{"formula": "monoclinic Ca2Pd3RhGe2P2", "sg": "C2", "xc": "DFT (PBEsol)", "volume [Å³/atom]": 17.2}